Computed values

r2SCAN-L run on Na4Be4AsP3 (I4mm) finished: volume = 15.9 Å³ per atom
DFT (PBEsol) run on Rb2TlInBr4 (P2/m, monoclinic) finished: elastic Debye temperature = 123.1 K
DFT (PBEsol) run on KNaSn2Bi2 (P4mm, tetragonal) finished: density of states within about 0.2 eV of the Fermi level = 0.451 states/eV per atom
r2SCAN+rVV10 run on Si2Te (Cmcm), at 2 GPa finished: volume = 24.7 Å³ per atom
GFN1-xTB (tight binding) run on AlB3P3As (Pm, monoclinic) finished: lowest optical phonon at the zone centre (negative if imaginary) = -47.10 cm⁻¹
HSE06+BSE run on ordered MgS0.5Se0.5 (I-42d, tetragonal) finished: refractive index at 589 nm with excitons = 2.330
DFT (PBEsol) run on PdAu3N (Pm-3m, cubic) (remark: without LO-TO splitting) finished: highest zone-center phonon = 513 cm⁻¹
r2SCAN+SOC run on L12 AuPd3 (Pm-3m, cubic) finished: density of states within about 0.2 eV of the Fermi level = 1.280 states/eV per atom
PET-OMat-S (machine-learned potential) run on Ca2Bi3 (Immm) (remark: without LO-TO splitting) finished: highest zone-center phonon = 163 cm⁻¹
MACE-MPA-0 (machine-learned potential) run on Zn2AuCu (P4/mmm, tetragonal) finished: lowest optical phonon at the zone centre (negative if imaginary) = 81.31 cm⁻¹
HSE06 hybrid DFT run on ordered In0.4Al0.6As (I-4m2, tetragonal), at 4 GPa finished: change in volume = -5.096 %
HISS+SOC run on cubic cadmium difluoride finished: calculated band gap = 6.38 eV; vs observed: band gap 8.0 eV (approximate)
DFT (PBEsol) run on ScRhCuAu (Pmmm, orthorhombic) finished: longitudinal speed of sound in a polycrystal = 4.810 km/s, transverse speed of sound in a polycrystal = 2.514 km/s, elastic Debye temperature = 340.2 K
r2SCAN meta-GGA run on BeMgSn2As4 (I-42m, tetragonal) finished: lattice constant a = 5.895 Å, lattice constant c = 11.39 Å, density = 4.787 g/cm³, mean distance to the nearest neighbour = 2.403 Å
DFT (PBEsol) run on Ti2CoIr2CuGa2 (P-4m2, tetragonal) finished: density of states within about 0.2 eV of the Fermi level = 0.581 states/eV per atom, spin polarisation near the Fermi level = 32.07 %, shear modulus (Hill average) = 59.08 GPa, Young's modulus (Hill average) = 162.0 GPa, elastic constant C11 = 322.5 GPa, elastic constant C12 = 111.5 GPa
AM05 run on AlNiCu (P4mm, tetragonal) (remark: doubtful: it includes the strain energy of another functional's geometry) finished: formation energy = -0.25 eV per atom
r2SCAN meta-GGA run on LaPtNiZn (R3m) finished: volume = 19.6 Å³ per atom
r2SCAN meta-GGA run on YWN3 (Pmc21) finished: formation energy = -1.19 eV per atom
r2SCAN meta-GGA run on hexagonal InFeO3, at 3 GPa (remark: not the ground state) finished: largest spin moment on one atom = 3.992 μB
PET-OMAD-S (machine-learned potential) run on Nb6IrPt (Pm-3, cubic) finished: volume = 16.8 Å³ per atom
r2SCAN meta-GGA run on La2ZnPtO6 (R-3, rhombohedral) finished: electron effective mass = 1.20 electron masses
AM05 run on Cs2TeN2 (R-3m, rhombohedral) (remark: without LO-TO splitting) finished: highest zone-center phonon = 2117 cm⁻¹
PET-OMAD-S (machine-learned potential) run on double perovskite Ba2ScSbO6 (remark: without LO-TO splitting) finished: highest zone-center phonon = 725 cm⁻¹
r2SCAN0 run on YScIn2N4 (P2/m, monoclinic), -1.2% biaxial strain in the (001) plane finished: calculated band gap = 3.94 eV
PBEsol+U+D3 run on CuAgSO4 (I-4, tetragonal) finished: calculated smallest direct gap = 1.432 eV
r2SCAN meta-GGA run on Mg4SSe2Te (P-4m2) finished: calculated band gap = 2.57 eV
PET-MAD-S 1.6 (machine-learned potential) run on PbSn4SeTe4 (I4/mmm, tetragonal) finished: volume = 32.0 Å³ per atom
BEEF-vdW run on ZrOsGa (P-62m, hexagonal) finished: volume = 16.8 Å³ per atom
MACE-MPA-0+D3(BJ) (machine-learned potential) run on rhombohedral Sb2Te3 (R-3m), -1.6% uniaxial strain along [1-100] finished: energy relative to the unstrained cell = 0.901 meV/atom, uniaxial stress, positive in tension = -0.568 GPa
r2SCAN0+SOC run on La2AlInO6 (P2_1/c, monoclinic) finished: calculated band gap = 6.97 eV
r2SCAN meta-GGA run on AuCuHgSnS4 (I-4, tetragonal) (remark: without LO-TO splitting) finished: highest zone-center phonon = 326 cm⁻¹
SevenNet-l3i5 (machine-learned potential) run on Na2MoO2S2 (C2/c) (remark: doubtful: it relaxed to a cell whose proportions differ from the given one's by over 8%) finished: volume = 22.6 Å³ per atom